Simulation summary

Compound, System, Theory, Remark, "Removal energy (at the easiest site found, with any ligands taken from the surface) [eV]"
adatom–rest-atom Si(111)(2×2) dosed from the pristine state to 3.9 adsorbed HCl per nm², "removal of one surface atom as SiCl(g), 1.53 nm² supercell", HSE06//r2SCAN+rVV10, "not checked against measurements; a rebuilt layer, which a real surface needn't reach; an upper bound", 6.07
"Br-covered Rh(100) at a coverage of 3.5 Br atoms/nm², starting from the clean surface", "removal of one surface atom as Rh(g), 1.15 nm² supercell", rev-vdW-DF2//r2SCAN+rVV10, not checked against measurements; an upper bound, 6.60